DFT results

LaRu₂P₂ [I4/mmm, no. 139]; LDA; density of states within about 0.2 eV of the Fermi energy: 0.508 states/eV per atom
Mg4Rh5Zn [P4/mmm], (110) surface, 6.5 Å film; rev-vdW-DF2 (remark: doubtful); density of states within about 0.2 eV of the Fermi energy: 1.058 states/eV per atom
Zr₃As₂(100) slab [Pnma, no. 62], film thickness 10.5 Å; r²SCAN; density of states within about 0.2 eV of the Fermi energy: 0.803 states/eV per atom
Ru₃Co(0001) slab [P6₃/mmc, no. 194], film thickness 8.3 Å; WC; density of states within about 0.2 eV of the Fermi energy: 1.150 states/eV per atom
TiPd₂(001) slab [I4/mmm, no. 139], film thickness 8.6 Å; LDA; density of states within about 0.2 eV of the Fermi energy: 0.966 states/eV per atom
Pt₃Cu₂(0001) slab [R3̄m, no. 166], film thickness 10.8 Å; r2SCAN+SOC; density of states within about 0.2 eV of the Fermi energy: 0.712 states/eV per atom
BaWFeP₂(100) slab [I4̄m2, no. 119], film thickness 5.8 Å; GGA-PBEsol; density of states within about 0.2 eV of the Fermi energy: 0.664 states/eV per atom; spin polarization around the Fermi energy: -45.22 %; max. atomic spin moment m_s: 2.136 μB
Co2GaAl, (110) film, about 8 Å thick, with Hf for the outermost Al; SG4; density of states within about 0.2 eV of the Fermi energy: 0.576 states/eV per atom
RhCo₂Ni(110) slab [P4mm, no. 99], film thickness 7.2 Å; r²SCAN; density of states within about 0.2 eV of the Fermi energy: 1.008 states/eV per atom; spin polarization around the Fermi energy: -73.06 %; max. atomic spin moment m_s: 2.163 μB
CoNiSi₂(001) slab [P2₁, no. 4], film thickness 8.8 Å; vdW-DF2; density of states within about 0.2 eV of the Fermi energy: 0.494 states/eV per atom
ScPt₂Zn(100) slab [I4̄m2, no. 119], film thickness 7.6 Å; HSE; density of states within about 0.2 eV of the Fermi energy: 0.375 states/eV per atom
Ti₂CSb(112̄0) slab [R3̄m, no. 166], film thickness 6.4 Å; HISS; density of states within about 0.2 eV of the Fermi energy: 0.342 states/eV per atom
Au₂GeSb [R3̄m, no. 166]; HISS; density of states within about 0.2 eV of the Fermi energy: 0.353 states/eV per atom; mean carrier speed at the Fermi energy: 12.25 10⁵ m/s
YPt₂GaGe(100) slab [P4/nmm, no. 129], film thickness 8.3 Å; r2SCAN+SOC (remark: doubtful); density of states within about 0.2 eV of the Fermi energy: 0.437 states/eV per atom
Mn₂Fe₂PdNi₃ [P4/mmm, no. 123]; GGA-PBEsol; density of states within about 0.2 eV of the Fermi energy: 0.817 states/eV per atom; spin polarization around the Fermi energy: -22.50 %; arithmetic mean of the Voigt and Reuss shear moduli: 79.60 GPa; E_Hill: 207.6 GPa; stiffness matrix element C11: 292.5 GPa; stiffness matrix element C12: 53.85 GPa
zirconium (Zr) [Fm3̄m, no. 225]; HISS; density of states within about 0.2 eV of the Fermi energy: 1.131 states/eV per atom; mean carrier speed at the Fermi energy: 5.389 10⁵ m/s